Crystal & System & Functional & Remark & Result \\
\hline
Cl loss from adsorbed NiCl2 to give NiCl* and Cl* on Al/Ni-terminated NiAl(110) with 12.8 atoms/nm² of predeposited Al & 0.94 nm² cell & optB88-vdW//rev-vdW-DF2 & the same calculation in rev-vdW-DF2 missed its lab check on clean surfaces' barriers; it may split as it lands & forward barrier E_a,fwd, referenced to the adsorbed reactant 0.61 eV \\
(0001)-oriented wurtzite Al0.67Sc0.33N between short-circuited titanium-terminated TiN(111) electrodes & 8 cation planes thick, ordered alloy with zigzag chains of the rarer cation, rock-salt TiN strained to fit the film, abrupt single-domain model, with W in place of the metal of the electrode's first plane at its top interface, polarized away from the top interface, planes counted from the interface that the polarization points away from & r²SCAN+rVV10 & not checked against measurements; the electrode is strained by up to 5.6%; an electrode reconstructed & out-of-plane polar off-centering of cations relative to anions in cation plane 1 0.59 Å; out-of-plane polar off-centering of cations relative to anions in cation plane 2 0.52 Å; out-of-plane polar off-centering of cations relative to anions in cation plane 3 0.53 Å; out-of-plane polar off-centering of cations relative to anions in cation plane 4 0.54 Å; out-of-plane polar off-centering of cations relative to anions in cation plane 5 0.54 Å; out-of-plane polar off-centering of cations relative to anions in cation plane 6 0.54 Å \\
amorphous InZnO_x (In/Zn = 2/1) & O atom (bonded to 2 In and 2 Zn; 2.13 Å from the defect) at interstitial H (charge +1; as a hydroxyl; nearest metals Zn at 2.4 Å, In at 2.6 Å, Zn at 2.8 Å, In at 2.9 Å and In at 2.9 Å) & r²SCAN & such values missed their lab check; a learned potential made the glass & nuclear quadrupole coupling constant C_Q of ¹⁷O 3.69 MHz; EFG asymmetry parameter η 0.71 \\
rhombohedral bismuth(III) selenide & B interstitial (B_i) & r²SCAN+rVV10 with HSE06 band edges + a hydrogenic model with r²SCAN's band mass & a lower state may be missing; spin-orbit coupling matters here, and is left out; this method missed its lab check & (+/0) CTL above the VBM 0.81 eV; (+/0) CTL below the CBM 0.00 eV \\
α-aluminum oxide & C–Cu complex (C_O–Cu_i), charge 0, spin 1/2, about C1 symmetry & PBEsol on HSE06 geometries & - & spin population summed over all Al atoms 0.06 electrons; spin population summed over all C atoms 0.32 electrons; spin population summed over all Cu atoms 0.36 electrons; spin population summed over all O atoms 0.25 electrons \\
the reaction SiH2Cl2* → SiHCl2* + H* on Ni-terminated δ-Ni2Si(100) (axes b < a < c) precovered with 2.9 CH2CHCH2 per nm² & 1.05 nm² cell & harmonic transition-state theory on RPBE//rev-vdW-DF2 & the layer rearranges into a higher form than its reference, and a lower one may exist & log10 of the rate constant of the forward reaction in s⁻¹ at 200 °C 11.8; log10 of the rate constant of the forward reaction in s⁻¹ at 300 °C 12.2; log10 of the rate constant of the forward reaction in s⁻¹ at 400 °C 12.4; log₁₀(k_−1/s⁻¹), reverse step, per site with θ = 1 for each reacting adsorbate, T = 300 °C 13.1; log10 of the reactive uptake coefficient at 300 °C, excluding site blocking by the layer -4.7 \\
PtSSe-on-HfS2 bilayer, with the PtSSe layer ordered Se-Pt-S upward, going from AbC AbC to AbC BcA stacking by sliding & sites lettered from the bottom, anions in capitals, strained to a common lattice & r²SCAN+rVV10 & not checked against measurements & interlayer binding energy per unit area in AbC AbC stacking 17.88 meV/Å²; sliding activation energy out of AbC AbC stacking 20.30 meV per unit cell; sliding barrier normalized by interface area, out of AbC AbC stacking 1.792 meV/Å²; interlayer slip barrier from AbC BcA stacking 9.46 meV per unit cell; peak interlayer shear stress out of AbC AbC stacking 406 MPa \\
thermal ALD of Pt on Pt(111) from Pt(CH3)3Cp, then HI, then H2 & doses: 10 Pa for 2 s then 100 Pa for 10 s then 100 Pa for 10 s, with 5 s purges & a mean-field microkinetic model on r²SCAN+rVV10//rev-vdW-DF2 (worse than guessing on published processes) & this model missed its lab check; the precursor already loosens a ligand as it lands; the model has no sink for the precursor's carbon, so any that stays limits growth; no growth of Pt; that may be false, as this functional puts deposition too far uphill & net Pt loading per cycle at T = 100 °C 0.14 atoms/nm² \\
non-crystalline In–Ga–Zn oxide with [In]:[Ga]:[Zn] = 1:1:4 & Ga atom (bonded to 4 O; 3.65 Å from the defect) at an O vacancy holding one H (charge -1; as H on metal; the missing O was bonded to 1 Ga and 2 Zn; nearest metals Ga at 1.6 Å, Zn at 1.7 Å, Zn at 2.3 Å, Zn at 3.1 Å and Zn at 3.2 Å) & HSE06 on r²SCAN geometries & such values missed their lab check; a learned potential made the glass; metals trap two of the electrons, and in HSE06 such forms are almost never as stable as charge +1 & ⁷¹Ga NMR quadrupolar coupling parameter C_Q -17.3 MHz \\
non-crystalline In–Ga–Zn oxide with [In]:[Ga]:[Zn] = 3:1:2 & Zn atom (bonded to 6 O; 3.52 Å from the defect) at an O vacancy holding two H (charge 0; as two H on metals; the missing O was bonded to 1 In and 2 Zn; nearest metals Zn at 2.0 Å, In at 2.0 Å, Zn at 2.3 Å, In at 3.2 Å and Ga at 3.5 Å) & HSE06 on r²SCAN geometries & such values missed their lab check; a learned potential made the glass & ⁶⁷Zn quadrupolar coupling constant C_Q 12.0 MHz \\
wurtzite aluminum nitride & Ga–Li complex (Ga_Al–Li_Al), charge -1, spin 1/2, about Cs symmetry, nucleus: N with 3 Al at 1.82 to 1.85 Å and 1 Li at 1.95 Å, 3.31 Å from the atom with the most spin, mean of 2 alike & HSE06 & the sign means little, as η is near 1 & ¹⁴N quadrupole coupling constant e²qQ/h -0.57 MHz; EFG asymmetry parameter η 0.97 \\
Ru(C6H6)(tmm) adsorbed on Ru(0001) precovered with 3.1 tmm per nm² & 1.59 nm² cell, tmm: trimethylenemethane & optB88-vdW//rev-vdW-DF2 & the same calculation in rev-vdW-DF2 missed its lab check on clean surfaces & E_ad (negative = bound) -0.72 eV \\
aqueous [Ga(CH2N5)(CH3N5)(OH)2(H2O)] & trigonal bipyramidal, singlet, ligand bound by 2 ring N, protonated at ring N; ligand, in any protonation state: 5-aminotetrazolate & ωB97M-V/SMD//B3LYP-D4 with 12 explicit outer waters & - & total IAO charge of the explicit outer hydration shell -0.17 e \\
interstitial H near the interface of Si3N4 on the polar faces of GaN & 1.0 Å into the amorphous Si3N4 from interface 1, the Ga face, (0001), of GaN against Si3N4, bonded to 1 N at charge +1, bonded to 1 Si at charge -1 & HSE06 & one site in one model & net spin moment, q = +1 0.00 μ_B; nearest-neighbour distance of the H atom (H–N), q = +1 1.023 Å; IAO charge on the hydrogen atom (q = +1) 0.31 e \\
Mg-Sn codoped zincblende AlN with 8.33% and 8.33% of the cations replaced, respectively & stress-free, one quasi-random Al40Mg4Sn4N48 cell & HSE06 on r²SCAN+rVV10 geometries & this method missed its lab check & calculated E_gap (counting any defect levels) 3.47 eV \\
p(2×2)-O/Ir(111) (0.25 ML, fcc hollow) & N atom (in C3H9AlN; bonded to 3 C and Al) of reacted AlH3(NMe3) (split into C3H11AlN (on Ir and O) and H (on Ir)), coverage 0.98 per nm² & RPBE ΔSCF on r²SCAN+rVV10 geometries & not checked against measurements; other products may be lower; the hole is probably overscreened in this small cell & core-level N 1s binding-energy shift (relative to N bonded to 3 C and Al in gaseous AlH3(NMe3), after adding the adsorbate-free surface's work function) 0.62 eV \\
reactant complex of the gas-phase oxidative addition Ir(hfac)(CO) + CH3CH2I → Ir(C2H5)(hfac)I(CO) & singlet; hfac: hexafluoroacetylacetonate & r²SCAN-D4//ωB97X-D3(BJ) & not checked against measurements & relative enthalpy ΔH at 298 K (isolated reactants taken as zero) -169.3 kJ/mol \\
α-cristobalite SiO2(101) with 4.9 single silanols per nm² & reaction O-SiH3* + tBuOH → O-SiH2(OtBu)* + H2 (co-reactant's ligand exchange; following O-H* + SiH3(NiPr2) → O-SiH3* + HNiPr2; the grafted Si is bonded to one O of the surface), 1.63 nm² cell & r²SCAN+rVV10 & - & slab HOMO energy vs. vacuum after reaction (any gas-phase product removed) -7.10 eV; lowest unoccupied orbital energy of the slab on the vacuum scale after the step, once any gaseous product has left -1.13 eV; net change over the step in the simulation cell's out-of-plane dipole (positive outwards, initial surface to final surface, any gas-phase product removed) 0.30 e Å \\
ferroelectric orthorhombic hafnia & Y–vacancy complex (Y_Hf–V_O), charge +2, spin 1/2, on the O site with 3 Hf at a mean 2.10 Å, about C1 symmetry, nucleus: Hf with 7 O at 2.08 to 2.23 Å, 2.11 Å from the atom with the most spin & r²SCAN on HSE06 geometries & the electron may be partly the host's own; the isotropic part lacks core polarization & ¹⁷⁷Hf Fermi contact hyperfine interaction -16.2 MHz; ¹⁷⁷Hf anisotropic hyperfine parameter b (A∥ = a + 2b) -0.40 MHz \\
gaseous SiF4 & name: silicon tetrafluoride & binary-encounter-Bethe (BEB) theory on G0W0 levels//ωB97X-D3(BJ) & not checked against measurements & total electron-impact ionization cross section Q_ion(20 eV) 0.475 Å²; total electron-impact ionization cross section Q_ion(30 eV) 2.48 Å²; total electron-impact ionization cross section Q_ion(50 eV) 4.82 Å²; total electron-impact ionization cross section Q_ion(70 eV) 5.88 Å²; total electron-impact ionization cross section Q_ion(100 eV) 6.43 Å²; total electron-impact ionization cross section Q_ion(200 eV) 6.03 Å² \\
reaction Co(Me-amd)2* → Co(CH3NC(CH2)NCH3)(Me-amd)* + H* on Si-terminated CoSi2(111) precovered with 8.1 H per nm² & 1.49 nm² cell, Me-amd: N,N'-dimethylacetamidinate & harmonic transition-state theory on optB88-vdW//rev-vdW-DF2 & the same calculation in rev-vdW-DF2 missed its lab check on clean surfaces' barriers; it may split as it lands; the layer has a lower arrangement that the search missed; may be too fast, as any rise to the separated fragments isn't counted & log10 of the rate constant of the forward reaction in s⁻¹ at 200 °C -1.8; log10 of the rate constant of the forward reaction in s⁻¹ at 300 °C 0.6; log10 of the rate constant of the forward reaction in s⁻¹ at 400 °C 2.2 \\
the gas-phase protolysis InH2Cl + H2 → InH3 + HCl & - & r²SCAN-D4//ωB97X-D3(BJ) & - & enthalpy of reaction at 298 K 119.8 kJ/mol \\
bilayer of a-SiO2 on top of a-InGaZnO4 & Ga atom (bonded to 3 O at 1.86 to 1.91 Å and 1 N at 1.87 Å; bonded to the added N; 2.6 Å into the amorphous InGaZnO4 from the interface) at an O vacancy with added N (charge -1; 1.3 Å into the amorphous InGaZnO4 from the interface) in a stack & HSE06 ΔSCF & atoms' shifts narrowly missed their lab check; one small model of the interface & XPS binding-energy shift of Ga 2p from the same atom's defect-free value -0.65 eV \\
SiO2 on Si(001) (model 3) & Si atom (bonded to 4 Si at 2.39 to 2.56 Å; 1.9 Å from the defect's centre; 3.5 Å into the Si from the interface) at a Si vacancy with added H (charge +1; 3.1 Å into the Si from the interface) in a stack & r²SCAN ΔSCF on HSE06 geometries & atoms' shifts narrowly missed their lab check; one small model of the interface; atoms move off their sites; the frozen core made Si's shifts 12% too large in test molecules & XPS binding-energy shift of Si 2p from the same atom's defect-free value 0.52 eV \\